Calculated properties

Within r2SCAN+D3(BJ), HgZnSeTe in R3m, No. 160 (+2.4% biaxial strain in the (0001) plane, other dimensions held) is found to have a computed band gap of 0.00 eV.
TaWS2Se2 in P3m1 (+3% biaxial strain in the (0001) plane) was studied in PBE+D3(BJ), where its lattice strain perpendicular to the (0001) planes equals -0.819 %.
Within DFT (PBEsol), Co3Al2GeO8 in Imm2, No. 44 (-1.5% uniaxial strain along [100]) is found to have a magnetization M of 0.10 Bohr magnetons per atom.
cubic spinel trigermanium tetranitride (-1.5% uniaxial strain along [001]) was studied in HSE06@PBE, where its computed band gap equals 3.18 eV.